Within HSE06 on r2SCAN+rVV10 geometries, an isolated slab with 6 metal-atom layers built from bulk antipolar Pbca HfO<sub>2</sub> in the (100) orientation (indexed on a 10.0 × 5.2 × 5.0 Å cell, with 2 NH3 taken up on each face per 26 Å² cell) (remark: not checked against measurements; sensitive to the arrangement of H; the k-mesh can miss a band edge) is found to have an average bulk-based EA of the two surfaces of -0.79 eV.

a free-standing (010) film of 6 cation layers cut from polar orthorhombic (Pca21) Hf0.5Zr0.5O2 (polar axis c, Hf and Zr in alternate planes, with 2 H2O taken up on each face per 27 Å² cell) was studied in one-shot HSE06 on r2SCAN+rVV10 orbitals and geometries (remark: not checked against measurements; sensitive to the arrangement of H; the k-mesh can miss a band edge), where its average bulk-based EA of the two surfaces equals 2.17 eV.